HSE06-D3(BJ)//r²SCAN+rVV10 predicts that the reaction Ru(CO)3(tmm·H)* + H2 → Ru(CO)2(tmm·H)(H2)* + CO on methylated amorphous SiO2 (a model of SiOCH), with 2.8 Si-CH3 and 1.4 OH per nm², carrying the product of O-H* + Ru(tmm)(CO)3 → O-Ru(CO)3(tmm·H)* (1.45 nm² cell) (remark: not checked against measurements; one patch of a glass that a learned potential made; the precursor's own reaction is doubtful; the slab may have a lower form) has a reaction energy (from the separated reactants to the adsorbed products) of 0.85 eV, a reaction energy (from the separated reactants to the separated products) of 1.04 eV and a desorption energy of the gaseous product of 0.20 eV.